{"formula": "amorphous InGaZnO4", "case": "Zn atom (bonded to 5 O; 3.38 Å from the defect) at interstitial H (charge -1; as H on metal; nearest metals Ga at 1.7 Å, Zn at 1.7 Å, Zn at 2.8 Å, Ga at 3.1 Å and Zn at 3.2 Å)", "xc": "r2SCAN", "remark": "such values missed their lab check; a learned potential made the glass; usually not the lowest form at this charge", "⁶⁷Zn quadrupolar coupling constant C_Q [MHz]": -8.2, "EFG asymmetry parameter η": 0.59}